1. NaBiCo2F8 in Cmmm: HSE06 hybrid DFT calculated least direct gap 4.90 eV, calculated band gap with spin-orbit coupling 4.37 eV
2. C13H15NO4Zn in P-1: r2SCAN+rVV10 mean electron mass 9.90 electron masses